Calculated properties

Within r²SCAN+rVV10, HfCl4 adsorbed on a full inhibitor layer of acetylacetone (enol) (bound by Hacac + OH* → C5H7O2* + H2O; 3.1 per nm²) on a-Ta₂O₅ slab with 4.7 surface OH per nm² (1.27 nm² of surface per supercell) (remark: not checked against measurements; one patch of a glass that a learned potential made; the slab has a lower form) is found to have a molecular adsorption energy (negative if bound) of -1.88 eV.

Within r²SCAN+rVV10, Si2H6 adsorbed on Si(111), with one H on each top Si atom (coverage 0.87 per nm², intact) is found to have a deformation energy of the surface of 0.00 eV, a deformation energy of the adsorbate of 0.00 eV, an interaction energy of the deformed adsorbate and surface of -0.19 eV and a nonlocal dispersion term of the adsorption energy of -0.16 eV.